First-principles data

Q: What does PBE+D3(BJ) give for Cl4 Zr1 (P2/c)?
A: The mean distance from Zr to its 6 nearest neighbours is 2.497 Å.

Task: estimate the DFT (PBEsol) result for ordered Ti₀.₆Zr₀.₄N (C2/m).
Answer: mean distance from Zr to its 6 nearest neighbours 2.207 Å

Task: estimate the PBE+D3(BJ) result for ordered Zr₀.₅Ti₀.₅Cl₄ (P2).
Answer: mean distance from Zr to its 6 nearest neighbours 2.491 Å and mean distance from Ti to its 6 nearest neighbours 2.381 Å

Task: estimate the DFT (PBE) result for Sr2HfZrO6 (C2/m).
Answer: mean distance from Zr to its 6 nearest neighbours 2.109 Å and mean distance from Hf to its 6 nearest neighbours 2.090 Å

Q: What does DFT (r2SCAN) give for O8 Si1 Zr3 (P2/m)?
A: The mean distance from Zr to its 6 nearest neighbours is 2.093 Å.

Task: estimate the DFT (PBEsol) result for Mo1 N6 Ti3 Zr2 (Cm).
Answer: mean distance from Zr to its 6 nearest neighbours 2.219 Å